First-principles data

r²SCAN+rVV10 run on freestanding Hf0.5Zr0.5O2 membrane with (110) faces and 8 cation layers, derived from the polar oIII polymorph (Pca2_1), polar axis c, Hf and Zr in alternate planes, with 1 × (3 O replaced by 2 N) on each face per 37 Å² cell (remark: not checked against measurements) finished: effective CN in cation plane 7, counted from the surface of higher vacuum energy = 5.9, effective CN in cation plane 8, counted from the surface of higher vacuum energy = 4.7
DFT-PBEsol run on Cu/B/Cu sandwich with fcc (111) leads and an B coverage of 7.5 atoms/nm², aligned leads with parallel close-packed rows, layers given bottom to top (remark: the same calculation in r2SCAN missed its lab check; an idealized interface; the parted faces rebuild) finished: smallest work of separation among the possible fracture planes = 2.92 J/m2
r²SCAN-D4//PBE0-D3(BJ) run on gas-phase reaction [MoOF4]2 → 2 MoOF4 (remark: not checked against measurements) finished: reaction enthalpy for dissociation at 298 K = 53.6 kJ/mol
B3LYP-D4/C-PCM run on second transition state in the aqueous oxidation of the Si-Si bond of SiH(OSiH3)2-SiH3 (a cluster model of silicon's native oxide) by peracetic acid, 3 further explicit waters, etchant at 1 mol/L, multistep oxidation; at this point: Si-O forms, Si-Si breaks, O-O breaks and 2 H transfers finished: Si(central)–Si(leaving) bond length = 2.426 Å, magnitude of the unstable-mode frequency = 443 1/cm
B3LYP-D4/C-PCM run on intermediate in the aqueous cleavage of the Si-H bond of Si(GeH3)3-H (a cluster model of SiGe) by F⁻, 3 further explicit waters, etchant at 1 mol/L, associative path; at this point: adduct finished: distance between the central Si and the leaving H = 1.488 Å, new Si–F bond length = 1.935 Å, angle between the newly formed bond and the leaving-group bond = 85 degrees
transition-state theory on PBE0-D3(BJ) with Lindemann falloff run on gas-phase reaction Ru(C2H5)Cp(CO)2 → RuHCp(CO)2 + C2H4 (remark: the same calculation in ωB97M-V missed its lab check on main-group rates; a bond opens before this saddle, over an unknown barrier) finished: log10 of the upper limit to the rate constant in s⁻¹ at 300 °C in 100 Pa of N2 = -5.0
transition-state theory on r²SCAN+rVV10 (no better than guessing on published processes) run on TiN(111) with a full O layer on the sites of the next N layer and one third of the O terminated by H, versus amorphous HfO2 (6.7 OH/nm²), initial uptake of tetrakis(dimethylamido)hafnium after the inhibitor (dimethylamino)trimethylsilane (100 Pa; a full layer wherever it stays), under 10 Pa of precursor (remark: this method missed its lab check on sticking probabilities; first steps on ideal surfaces, not a film's selectivity; one patch of a glass that a learned potential made; the limits are for a further step that takes 1 s or no time; this approach missed its lab check on selectivity; uptake on HfO2 is rough; uptake on oxidised TiN is rough) finished: lower limit of log10 of the uptake rate on oxidized TiN over that on HfO2 at 150 °C = 4.8, lower limit of log10 of the uptake rate on oxidized TiN over that on HfO2 at 250 °C = 6.0, upper bound on log10(rox-TiN/r_HfO2) at 150 °C = 17.7, upper bound on log10(rox-TiN/r_HfO2) at 250 °C = 16.7
ωB97M-V//ωB97X-D3(BJ) run on the gas-phase ion-pair formation e⁻ + GaH3(NH3) → GaH2(NH3)⁺ + H⁻ + e⁻ (remark: not checked against measurements) finished: 0 K thermochemical threshold energy = 8.33 eV
PBEsol (partly with r²SCAN force constants) + T-matrix and Boltzmann transport run on BN in F-43m, interstitial Al, charge +3, no free-carrier scattering, 1e20 defects/cm³ (remark: the same calculation in r2SCAN missed its lab check on dopants that give free carriers; the defect's scattering is probably a little low) finished: average phonon-defect relaxation rate 1/τ at 3 THz, force-constant change only = 0.44 ns⁻¹, average phonon-defect relaxation rate 1/τ at 4 THz, force-constant change only = 1.4 ns⁻¹, average phonon-defect relaxation rate 1/τ at 6 THz, force-constant change only = 7.2 ns⁻¹, average phonon-defect relaxation rate 1/τ at 8 THz, force-constant change only = 25 ns⁻¹, average phonon-defect relaxation rate 1/τ at 12 THz, force-constant change only = 210 ns⁻¹, average phonon-defect relaxation rate 1/τ at 16 THz, force-constant change only = 280 ns⁻¹
r²SCAN+rVV10 run on atomic F adsorbed on GaN(0001), with three Cl for every four top Ga atoms, coverage 0.95 per nm², reacted: on 1 Ga, Cl came loose from the slab, and in the surface 5 Ga-Cl bonds opened and 3 Ga-Cl bonds formed (remark: not checked against measurements; the slab has an unscreened polarization field; other products may be lower) finished: adsorption energy with surface reaction, referenced to the gas-phase molecule (exothermic negative) = -2.63 eV
harmonic transition-state theory on RPBE//rev-vdW-DF2 run on SiBr2I(a) → SiBrI(a) + Br(a) on the Si-terminated (110) face of Mo3Si finished: log10 of the forward rate constant in s⁻¹ at 200 °C = 9.9, log10 of the forward rate constant in s⁻¹ at 300 °C = 10.4, log10 of the forward rate constant in s⁻¹ at 400 °C = 10.8, log₁₀(k_−1/s⁻¹), reverse step, per site with θ = 1 for each reacting adsorbate, T = 300 °C = 10.5
DFT-r2SCAN run on Si dangling bond (backed by two Si and one O) near the interface of SiO2 on Si(001) (model 3), 0.7 Å into the Si from interface 2, total charge 0, reaction: Si• + H2 → Si-H + H (remark: one path at one site in one model; the released atom ends up bonded, not free; only H's modes are counted; the same calculation in HSE06 missed its lab check) finished: ΔE_ZPE‡ (forward, H) = -0.129 eV, zero-point energy correction to the forward activation energy, with deuterium = -0.091 eV, ZPE(transition state) − ZPE(final state) for hydrogen = -0.141 eV, ΔZPE of the reverse barrier with deuterium = -0.100 eV, ZPE correction to the reaction energy (H) = 0.013 eV, reaction-energy shift from zero-point motion for ²H = 0.009 eV
PBEsol + transition-state theory with r²SCAN vibrations run on Al5W in P6_322, no deviation from stoichiometry (remark: the same calculation in r2SCAN missed its lab check on diffusion in compounds; a lower path may exist) finished: activation energy for net-transport (non-tracer) diffusion of Al in the basal plane at 300 °C = 2.00 eV, lg(D⊥c/(cm²/s)) of Al, net-transport non-tracer diffusivity, T = 100 °C = -28.4, lg(D⊥c/(cm²/s)) of Al, net-transport non-tracer diffusivity, T = 300 °C = -19.0, lg(D⊥c/(cm²/s)) of Al, net-transport non-tracer diffusivity, T = 400 °C = -16.3
DD-PBE0 run on O vacancy with one H inside, in amorphous InZnO (cation ratio In:Zn = 1:5) (remark: a learned potential made the glass; not checked against measurements) finished: σ(Ea,min) over sites for a single metal-to-metal H hop, q = +1 = 0.62 eV
r²SCAN-D4//PBE0-D3(BJ) run on gas-phase reaction ScCp2(OH) → ScCp2 + OH (remark: not checked against measurements) finished: bond dissociation enthalpy, ΔH_298 = 482.7 kJ/mol
scalar-relativistic r²SCAN run on pair of neutral I and Ba atoms in vacuum, unrestricted formalism, lowest electronic state obtained finished: net number of unpaired electrons at 0.8 Å = 3, net number of unpaired electrons at 1 Å = 3, net number of unpaired electrons at 1.1 Å = 3, net number of unpaired electrons at 1.2 Å = 1, net number of unpaired electrons at 1.3 Å = 3, net number of unpaired electrons at 1.4 Å = 3
DFT-r2SCAN run on RuAl in Pm-3m, tensile axis ∥ [110], all other σij = 0 (remark: run without spin, though a magnetic state lies lower at the highest stress) finished: lowest phonon frequency at 15% tensile strain (small-supercell wavevectors, translational modes excluded, negative if imaginary) = 1.37 THz
r²SCAN+rVV10 run on (Al, Nb):Hf0.5Zr0.5O2, antipolar orthorhombic Pbca, Al/(all cations) = 12.5%, Nb/(all cations) = 12.5%, stress-free, Hf12Zr12Al4Nb4O64 SQS supercell, one configuration finished: V/N_cation = 32.13 Å3
DFT-HSE06 run on O vacancy near the interface of HfO2/SiO2 on Si(001), 0.3 Å into the Si from interface 1, the upper (001) face of Si against SiO2, total charge 0, reaction: among the atoms of Si-Si + HCl, a step that breaks Si-Si, Hf-Cl and O-H and forms Si-H, Si-Cl and Si-H (remark: one path at one site in one model; a more direct path may be much lower; an end point may not be fully relaxed; more than one step, with one saddle converged; the path dips below its end; not checked against measurements) finished: back-reaction barrier, Eb,rev = 0.85 eV
ωB97M-V//ωB97X-D3(BJ) run on gaseous Ru(SiH3)(CO), name: carbonyl(silyl)ruthenium (remark: not checked against measurements; a ground state's spin is unsure) finished: adiabatic EA = 1.19 eV
HSE06 ΔSCF on r²SCAN geometries run on diamond-cubic Ge, substitutional O (O_Ge), at the measured lattice, charge -2, atom: Ge with 1 O at 1.83 Å and 3 Ge at 2.44 to 2.56 Å, 1.8 Å from the defect (remark: such values missed their lab check; one k-point can split like atoms by about 0.3 eV; it made Ge-O's shifts about four times too small) finished: Ge 2p core-level shift (CLS) referenced to the ideal bulk crystal = 0.19 eV
RPBE//rev-vdW-DF2 run on CH2CH* → C2H2* + H* on Al/Ni-terminated NiAl(110) (remark: not checked against measurements) finished: reaction energy E_rxn, non-interacting separate adsorbates = -0.27 eV
HSE06 (relaxed in HSE06) run on oxygen vacancy in amorphous Ga–Zn–O (Ga:Zn = 1:2), sample mean, EF at the conduction-band edge, referenced to ½O2 (remark: a learned potential made the glass; not checked against measurements) finished: sum of the lowest formation energy and the long-range migration barrier, charge +2 = 4.69 eV
r²SCAN-D4//ωB97X-D3(BJ) run on gaseous WF3(NH2)⁻, doublet, anion of: amidotrifluorotungsten finished: quartet-state electronic energy with respect to the doublet state = 0.15 eV
r²SCAN+rVV10 run on MoO2Cl2 on C(100)-(2×1):H with one H per dimer carbon, molecularly adsorbed at 0.99 per nm² finished: substrate deformation energy E_def,sub = 0.00 eV, E(adsorbate in adsorbed geometry) − E(relaxed free adsorbate) = 0.00 eV, ΔE_int of the deformed adsorbate and slab = -0.38 eV, ΔEc,nl on adsorption (nonlocal dispersion term) = -0.30 eV, change in zero-point vibrational energy on adsorption = 0.01 eV, highest harmonic vibrational frequency of the adsorbate = 1030 1/cm
transition-state theory on HSE06-D3(BJ)//r²SCAN+rVV10 run on m-ZrO2(-111) hydroxylated with 4.5 bridging OH nm⁻², bis(ethylcyclopentadienyl)ruthenium adsorbed on a full inhibitor layer of acetic acid (bound by AcOH + OH* → C2H3O2* + H2O; 4.5 per nm²), less one molecule per cell,, 1.33 nm² of surface per supercell (remark: not checked against measurements; with estimated vibrations) finished: Arrhenius desorption activation energy of the intact molecule at 250 °C = 1.13 eV, common logarithm of k_des in s⁻¹ for the molecularly adsorbed species leaving intact at 150 °C = 4.7, common logarithm of k_des in s⁻¹ for the molecularly adsorbed species leaving intact at 250 °C = 7.3, common logarithm of k_des in s⁻¹ for the molecularly adsorbed species leaving intact at 350 °C = 9.1
DFT (LDA) run on P21/c-HfO2, pinned to the (111) surface mesh of the polar phase at +3% biaxial strain, own lowest-energy film orientation (remark: not checked against measurements) finished: relative energy with respect to the ferroelectric Pca2_1 film = -56.9 meV per formula unit
optB88-vdW//rev-vdW-DF2 run on step Al(acac)_ad → Al_ad + acac_ad on the Mo(111) slab, acac: acetylacetonate (remark: the same calculation in rev-vdW-DF2 missed its lab check; DFT didn't follow the whole path) finished: reaction barrier measured from the adsorbed reactant = 0.81 eV
optB88-vdW//rev-vdW-DF2 run on surface-bound CH3N(CH2)CHCH(CH3)O on silicon-terminated NiSi2(111) (remark: the same calculation in rev-vdW-DF2 missed its lab check) finished: formation energy (gas-phase reference states: CH4, NH3, H2O, H2) = 3.39 eV
DFT-HSE06 run on oxygen interstitial near the heterointerface of an amorphous Al2O3 film on amorphous InGaZn4O7, defect bonded to 2 Al and 1 In at q = +1 and to 2 Al and 1 In at q = -2, located in amorphous Al2O3 1.4 Å from interface 2 (remark: one site in one model; the defect moves or rebonds away from this site; its depth differs with its charge; this method missed its lab check) finished: isotropic HFCC (17O) of the atom with the largest spin population, charge state -1 = -46.2 MHz
B3LYP-D4/C-PCM run on transition state in the aqueous oxidation of the Si-H bond of Si(SiH3)2F-H (a cluster model of silicon) by H2O2 with HF, 3 further explicit waters, etchant at 1 mol/L, its parts already together, one-step oxidation; at this point: Si-O forms, H-O forms, Si-H breaks, O-O breaks and 4 H transfers finished: distance between the central Si and the leaving H = 1.556 Å, magnitude of the unstable-mode frequency = 608 1/cm, r(Si–O, forming) = 1.818 Å, ∠(forming bond, bond to LG) = 61 degrees
HSE06//r²SCAN+rVV10 run on (101) surface of anatase TiO2, initially clean, following adsorption of 5.2 HBr nm⁻², periodic surface cell, 1.16 nm² in area finished: valence band maximum of the slab's upper half relative to vacuum = -7.74 eV, E_LUMO − E_vac for the upper half of the slab = -5.46 eV